HSE06 hybrid DFT predicts that wurtzite-type GaN containing 8.33 at.% substitutional arsenic on an anion basis (stress-free, Ga48N44As4 cell, single domain) (remark: not checked against measurements) has a second-order elastic constant C11 of 328 GPa, a second-order elastic constant C12 of 120 GPa, a second-order elastic constant C13 of 87 GPa, a second-order elastic constant C33 of 366 GPa and a second-order elastic constant C44 of 90 GPa.
DFT (PBEsol) gives w-Al₀.₆₇Sc₀.₃₃N:(Ti,C) with Ti substituting 4.17% of cations and C substituting 4.17% of anions (stress-free, one quasi-random Al30Sc16Ti2C2N46 cell, single domain) (remark: not checked against measurements) a second-order elastic constant C11 of 293 GPa, a second-order elastic constant C12 of 153 GPa, a second-order elastic constant C13 of 132 GPa, a second-order elastic constant C33 of 173 GPa and a second-order elastic constant C44 of 101 GPa.
DFT (PBEsol) predicts that wurtzite AlN with Be on 12.5% of the cation sites and Ti on 12.5% of the cation sites (stress-free, one quasi-random Al36Be6Ti6N48 cell, single domain) (remark: not checked against measurements) has a second-order elastic constant C11 of 345 GPa, a second-order elastic constant C12 of 141 GPa, a second-order elastic constant C13 of 124 GPa, a second-order elastic constant C33 of 260 GPa and a second-order elastic constant C44 of 105 GPa.
r2SCAN meta-GGA predicts that Mg,Nb-codoped polar orthorhombic ZrO₂ (Pca2₁) with 3.12% Mg and 6.25% Nb on the cation sites (stress-free, one quasi-random Zr29Nb2MgO64 cell, single domain, axis 1 the long one and 3 along the polarization as counted from fluorite) (remark: not checked against measurements) has a second-order elastic constant C11 of 329 GPa, a second-order elastic constant C22 of 377 GPa, a second-order elastic constant C33 of 372 GPa, a second-order elastic constant C23 of 120 GPa, a second-order elastic constant C13 of 91 GPa and a second-order elastic constant C12 of 123 GPa.
DFT-LDA gives polar orthorhombic (Pca21) Hf0.5Zr0.5O2 with Al on 18.8% of the cation sites and compensating vacancies on 4.69% of the O sites (stress-free, one quasi-random Hf13Zr13Al6O61 cell, single domain, axis 1 the long one and 3 along the polarization as counted from fluorite) (remark: not checked against measurements) a second-order elastic constant C11 of 330 GPa, a second-order elastic constant C22 of 341 GPa, a second-order elastic constant C33 of 321 GPa, a second-order elastic constant C23 of 118 GPa, a second-order elastic constant C13 of 102 GPa and a second-order elastic constant C12 of 129 GPa.
DFT-LDA predicts that AlN (wurtzite), Mg content 12.5% and Si content 12.5% of cation sites (stress-free, one quasi-random Al36Mg6Si6N48 cell, single domain) (remark: not checked against measurements) has a second-order elastic constant C11 of 370 GPa, a second-order elastic constant C12 of 138 GPa, a second-order elastic constant C13 of 111 GPa, a second-order elastic constant C33 of 341 GPa and a second-order elastic constant C44 of 109 GPa.
r2SCAN meta-GGA predicts that wurtzite GaN with Lu on 8.33% of the cation sites ((0001) film at 0% biaxial strain, one quasi-random Ga44Lu4N48 cell, single domain) (remark: not checked against measurements) has a second-order elastic constant C11 of 327 GPa, a second-order elastic constant C12 of 132 GPa, a second-order elastic constant C13 of 106 GPa, a second-order elastic constant C33 of 339 GPa and a second-order elastic constant C44 of 89 GPa.
DFT-LDA gives Pca2₁ Hf₀.₅Zr₀.₅O₂ ((001) film at 0% biaxial strain, one quasi-random Hf16Zr16O64 cell, single domain, axis 1 the long one and 3 along the polarization as counted from fluorite) (remark: not checked against measurements) a second-order elastic constant C11 of 419 GPa, a second-order elastic constant C22 of 407 GPa, a second-order elastic constant C33 of 388 GPa, a second-order elastic constant C23 of 137 GPa, a second-order elastic constant C13 of 133 GPa and a second-order elastic constant C12 of 171 GPa.
DFT (PBEsol) gives polar orthorhombic Hf₀.₅Zr₀.₅O₂ whose cation sites are 3.12% Y and 3.12% Gd, with 1.56% of the O sites vacant to compensate (stress-free, one quasi-random Hf15Zr15YGdO63 cell, single domain, axis 1 the long one and 3 along the polarization as counted from fluorite) (remark: not checked against measurements) a second-order elastic constant C11 of 359 GPa, a second-order elastic constant C22 of 368 GPa, a second-order elastic constant C33 of 363 GPa, a second-order elastic constant C23 of 124 GPa, a second-order elastic constant C13 of 115 GPa and a second-order elastic constant C12 of 145 GPa.
DFT (PBEsol) gives polar orthorhombic (Pca21) ZrO₂ with Y on 6.25% of the cation sites and compensating vacancies on 1.56% of the O sites (stress-free, one quasi-random Zr30Y2O63 cell, single domain, axis 1 the long one and 3 along the polarization as counted from fluorite) (remark: not checked against measurements) a second-order elastic constant C11 of 347 GPa, a second-order elastic constant C22 of 363 GPa, a second-order elastic constant C33 of 358 GPa, a second-order elastic constant C23 of 124 GPa, a second-order elastic constant C13 of 113 GPa and a second-order elastic constant C12 of 143 GPa.
DFT (PBEsol) predicts that polar orthorhombic Hf₀.₅Zr₀.₅O₂ whose cation sites are 6.25% Gd and 6.25% Ga, with 3.12% of the O sites vacant to compensate (stress-free, one quasi-random Hf14Zr14Gd2Ga2O62 cell, single domain, axis 1 the long one and 3 along the polarization as counted from fluorite) (remark: not checked against measurements) has a second-order elastic constant C11 of 335 GPa, a second-order elastic constant C22 of 372 GPa, a second-order elastic constant C33 of 366 GPa, a second-order elastic constant C23 of 130 GPa, a second-order elastic constant C13 of 116 GPa and a second-order elastic constant C12 of 139 GPa.
DFT-LDA gives wurtzite ZnO with Be on 8.33% of the cation sites ((0001) film at +1% biaxial strain, one quasi-random Zn44Be4O48 cell, single domain) (remark: not checked against measurements) a second-order elastic constant C11 of 227 GPa, a second-order elastic constant C12 of 132 GPa, a second-order elastic constant C13 of 118 GPa, a second-order elastic constant C33 of 230 GPa and a second-order elastic constant C44 of 44 GPa.
r2SCAN meta-GGA predicts that AlN (wurtzite), Zn content 8.33% and Zr content 8.33% of cation sites ((0001) film at 0% biaxial strain, one quasi-random Al40Zn4Zr4N48 cell, single domain) (remark: not checked against measurements) has a second-order elastic constant C11 of 357 GPa, a second-order elastic constant C12 of 141 GPa, a second-order elastic constant C13 of 114 GPa, a second-order elastic constant C33 of 322 GPa and a second-order elastic constant C44 of 105 GPa.
DFT-LDA gives GaN (wurtzite), Mg content 8.33% and Ge content 8.33% of cation sites (stress-free, one quasi-random Ga40Mg4Ge4N48 cell, single domain) (remark: not checked against measurements) a second-order elastic constant C11 of 348 GPa, a second-order elastic constant C12 of 133 GPa, a second-order elastic constant C13 of 98 GPa, a second-order elastic constant C33 of 377 GPa and a second-order elastic constant C44 of 91 GPa.
r²SCAN+rVV10 gives AlN (wurtzite), Hf content 18.8% of cation sites, compensating cation vacancies 6.25% of cation sites (stress-free, one quasi-random Al36Hf9N48 cell, single domain) (remark: not checked against measurements) a second-order elastic constant C11 of 311 GPa, a second-order elastic constant C12 of 133 GPa, a second-order elastic constant C13 of 111 GPa, a second-order elastic constant C33 of 230 GPa and a second-order elastic constant C44 of 95 GPa.
r²SCAN+rVV10 gives Ti-alloyed polar Pca2₁ HfO₂ with Ti on 6.25% of cation sites ((111) film at +2% biaxial strain, one quasi-random Hf30Ti2O64 cell, single domain, axis 1 the long one and 3 along the polarization as counted from fluorite) (remark: not checked against measurements) a second-order elastic constant C11 of 251 GPa, a second-order elastic constant C22 of 377 GPa, a second-order elastic constant C33 of 380 GPa, a second-order elastic constant C23 of 107 GPa, a second-order elastic constant C13 of 53 GPa and a second-order elastic constant C12 of 80 GPa.
DFT-LDA predicts that wurtzite GaN with Mg on 16.7% of the cation sites and Hf on 16.7% of the cation sites (stress-free, one quasi-random Ga32Mg8Hf8N48 cell, single domain) (remark: not checked against measurements) has a second-order elastic constant C11 of 288 GPa, a second-order elastic constant C12 of 135 GPa, a second-order elastic constant C13 of 116 GPa, a second-order elastic constant C33 of 251 GPa and a second-order elastic constant C44 of 77 GPa.
r²SCAN+rVV10 gives polar orthorhombic (Pca21) HfO2 ((101) film at -3% biaxial strain, single domain, axis 1 the long one and 3 along the polarization as counted from fluorite) (remark: not checked against measurements) a second-order elastic constant C11 of 468 GPa, a second-order elastic constant C22 of 406 GPa, a second-order elastic constant C33 of 411 GPa, a second-order elastic constant C23 of 146 GPa, a second-order elastic constant C13 of 145 GPa and a second-order elastic constant C12 of 206 GPa.
r²SCAN+rVV10 predicts that layered Al-doped Pca2₁ HfO₂, Al on 12.5% of cation sites filling adjacent cation planes ⊥ b in turn, with compensating vacancies on 3.12% of O sites (stress-free, Hf28Al4O62 cell, single domain, axis 1 the long one and 3 along the polarization as counted from fluorite) (remark: not checked against measurements) has a second-order elastic constant C11 of 356 GPa, a second-order elastic constant C22 of 378 GPa, a second-order elastic constant C33 of 362 GPa, a second-order elastic constant C23 of 122 GPa, a second-order elastic constant C13 of 105 GPa and a second-order elastic constant C12 of 137 GPa.
DFT (PBEsol) gives polar orthorhombic (Pca21) Hf0.5Zr0.5O2 with Lu on 12.5% of the cation sites and compensating vacancies on 3.12% of the O sites (stress-free, one quasi-random Hf14Zr14Lu4O62 cell, single domain, axis 1 the long one and 3 along the polarization as counted from fluorite) (remark: not checked against measurements) a second-order elastic constant C11 of 329 GPa, a second-order elastic constant C22 of 372 GPa, a second-order elastic constant C33 of 377 GPa, a second-order elastic constant C23 of 130 GPa, a second-order elastic constant C13 of 114 GPa and a second-order elastic constant C12 of 141 GPa.
r2SCAN meta-GGA predicts that wurtzite ZnO with Na on 4.17% of the cation sites and Y on 4.17% of the cation sites (stress-free, one quasi-random Zn44Na2Y2O48 cell, single domain) (remark: not checked against measurements) has a second-order elastic constant C11 of 194 GPa, a second-order elastic constant C12 of 122 GPa, a second-order elastic constant C13 of 108 GPa, a second-order elastic constant C33 of 185 GPa and a second-order elastic constant C44 of 36 GPa.
r2SCAN meta-GGA predicts that Ga,Ta-codoped polar orthorhombic HfO₂ (Pca2₁) with 12.5% Ga and 12.5% Ta on the cation sites (stress-free, one quasi-random Hf24Ga4Ta4O64 cell, single domain, axis 1 the long one and 3 along the polarization as counted from fluorite) (remark: not checked against measurements; the polar phase is strongly distorted) has a second-order elastic constant C11 of 84 GPa, a second-order elastic constant C22 of 337 GPa, a second-order elastic constant C33 of 333 GPa, a second-order elastic constant C23 of 101 GPa, a second-order elastic constant C13 of -17 GPa and a second-order elastic constant C12 of 38 GPa.
DFT (PBEsol) predicts that Ti-alloyed polar Pca2₁ Hf₀.₅Zr₀.₅O₂ with Ti on 6.25% of cation sites ((111) film at 0% biaxial strain, one quasi-random Hf15Zr15Ti2O64 cell, single domain, axis 1 the long one and 3 along the polarization as counted from fluorite) (remark: not checked against measurements) has a second-order elastic constant C11 of 341 GPa, a second-order elastic constant C22 of 376 GPa, a second-order elastic constant C33 of 367 GPa, a second-order elastic constant C23 of 119 GPa, a second-order elastic constant C13 of 96 GPa and a second-order elastic constant C12 of 129 GPa.
DFT (PBEsol) predicts that polar orthorhombic (Pca21) ZrO2 with Zn on 3.12% of the cation sites and compensating vacancies on 1.56% of the O sites ((111) film at -2% biaxial strain, one quasi-random Zr31ZnO63 cell, single domain, axis 1 the long one and 3 along the polarization as counted from fluorite) (remark: not checked against measurements) has a second-order elastic constant C11 of 382 GPa, a second-order elastic constant C22 of 368 GPa, a second-order elastic constant C33 of 354 GPa, a second-order elastic constant C23 of 127 GPa, a second-order elastic constant C13 of 126 GPa and a second-order elastic constant C12 of 160 GPa.